ThTe2I2 (No. 12) (gap: HSE06, wavelength: 589, thickness: 500) was studied in r2SCAN with spin-orbit coupling, by independent particles and with the shift to HSE06's gap, at long wavelengths, where its static refractive index (independent-particle approximation with spin-orbit coupling) equals 2.68 and its independent-particle birefringence in the long-wavelength limit including SOC equals 0.688.